{"compound": "C₆H₄N₂Se", "space_group": "P2₁/c", "system": "under 3 GPa", "method": "rev-vdW-DF2", "remark": "doubtful", "effective mass of electrons [m0]": 2.51}